Computed values

We ran r2SCAN + SOC on Ca₂SnS₄ (No. 40) and found that its valence spin splitting is 1 meV and its conduction spin splitting is 0.00 meV.
When LaRh2As (Cmcm) is calculated with r2SCAN meta-GGA, the states at the Fermi level per eV per atom of its element (La 5d) is 0.32, the states at the Fermi level per eV per atom of its element (La 4f) is 0.055, the states at the Fermi level per eV per atom of its element (Rh 4d) is 0.43, the states at the Fermi level per eV per atom of its element (As 4s) is 0.020 and the states at the Fermi level per eV per atom of its element (As 4p) is 0.22.
We ran r2SCAN meta-GGA on BaPtIn2 (Cmcm) and found that its permittivity at 633 nm (ε1) is -2.8 and its permittivity at 633 nm (ε2) is 16.
We ran r2SCAN+rVV10 on Sr3PoSe2 (P-3m1) and found that its energy above hull is 25 meV/atom, its cohesive energy is 4.43 eV/atom, its density is 5.25 g/cm³ and its formation energy with spin-orbit coupling is -2.117 eV/atom.